Computed values

orthorhombic HfTaSnO$_{6}$ in Imm2, #44 / DFT (PBEsol) / E$_{form}$ -2.6 eV per atom